Calculated properties

Task: estimate the PBE0-D3(BJ) on r2SCAN+rVV10 geometries result for the reaction Si-O + HBr → Si-Br + H-O of one molecule with one Si-O bond in SiO2 (amorphous) (via the lowest-energy TS located among the bonds studied) (remark: barely checked against measurements; a learned potential made the glass; probably about 0.2 eV too low, to judge by coupled cluster on molecules).
Answer: reaction barrier measured from the molecule's most stable state beside the bond 0.88 eV

Q: What does r2SCAN+rVV10 give for the reaction AsCl3(g) → AsCl2* + Cl* (dissociative adsorption) at the two atoms of one dimer (bare Si and bare Si) on otherwise Cl-terminated Si(001)-(2×1) (slab model with a 2.36 nm² lateral cell) (remark: this method missed its lab check on barriers; no saddle was found)?
A: The barrier height with respect to the start of the path is 0.00 eV.

Task: estimate the ωB97M-V//r2SCAN+rVV10 result for the reaction GeH4(g) → GeH3* + H* (dissociative adsorption; GeH3 goes to the Ge atom and H to the Si atom) at the two atoms of one dimer (bare Si and bare Ge) on otherwise H-terminated Si(001)-(2×1) (slab model with a 2.36 nm² lateral cell) (remark: r2SCAN+rVV10 missed its lab check on barriers).
Answer: ΔE‡ (from the adsorbed state) 0.51 eV, saddle-point energy relative to the separated reactants 0.07 eV and reverse activation energy 2.45 eV

Task: estimate the optB88-vdW//r2SCAN+rVV10 result for the reaction N-H* + Ru(PhEt)(Et-chd) → N-Ru(Et-chd)(PhEt·H)* (Ru(PhEt)(Et-chd) = (1-ethyl-1,4-cyclohexadiene)(ethylbenzene)ruthenium) at a full inhibitor layer of acetic acid (bound by AcOH + NH2* → C2H3O2* + NH3; 4.3 per nm²), less one molecule per cell, on amorphous Si3N4 with surface densities of 4.3 NH2 and 4.3 NH per nm² (1.16 nm² of surface per supercell) (remark: not checked against measurements; a spectator ligand has slipped on or left its metal; an unconfirmed saddle; crowded by its periodic images; its edge-sharing tetrahedra may be unusually reactive; one patch of a glass that a learned potential made; the slab has a lower form).
Answer: barrier height measured from the adsorbed state 2.63 eV

Task: estimate the ωB97M-V//r2SCAN+rVV10 result for the ligand transfer O* + SO2Cl2 → O-SO2Cl* + Cl*, which hands Cl to a top Hf atom (originally bonded to 6 O) on pristine monoclinic HfO2(-111) (periodic surface cell, 1.31 nm² in area) (remark: not checked against measurements; the barrier may be largely the molecule's release from another site; the ligand ends on another atom).
Answer: barrier height measured from the adsorbed state 0.46 eV, transition-state energy vs. reactants at infinite separation -0.64 eV, reverse activation energy 2.10 eV and maximum energy climb along the reaction path, from any state to a later one 0.46 eV

Task: estimate the RPBE//r2SCAN+rVV10 result for the reaction O-H* + SiH2I2 → O-SiH2I* + HI (first ligand exchange) on hydroxylated α-Al2O3(0001) with 15.3 bridging OH/nm² (slab model with a 1.37 nm² lateral cell) (remark: r2SCAN+rVV10 missed its lab check on barriers; the saddle covers only part of the step).
Answer: activation energy referenced to an intermediate 0.23 eV, saddle-point energy relative to the separated reactants 0.57 eV and energetic span of the reaction path, desorption included (largest rise from any state to a later one) 0.71 eV